r2SCAN+rVV10 predicts that interstitial Zn in BiSbTe3 in P2/m (an ordered alloy) has a zinc Bader net charge at a total defect charge of +2 of 0.57 e and a zinc Bader net charge at a total defect charge of 0 of 0.44 e.
r2SCAN gives a Zn interstitial (Zn_i) in InAl3As4 in P-43m (atomically ordered alloy) a zinc Bader net charge at a total defect charge of +2 of 0.59 e and a zinc Bader net charge at a total defect charge of 0 of -0.19 e.
r2SCAN+rVV10 predicts that Zn at the Al position (Zn_Al) in GaAlSb2 in P-4m2 (atomically ordered alloy) has a zinc Bader net charge at a total defect charge of -1 of 0.33 e.